Calculated properties

- Mn impurity in a Σ7 [$\bar{1}$11](321) symmetric tilt boundary of FCC Cu, solute concentration per unit boundary area: 1.05 nm⁻²: GGA-PBEsol (remark: the same calculation in r2SCAN missed its lab check) strongest-binding-site segregation energy, relative to the most stable site in bulk Cu (negative if bound) -0.24 eV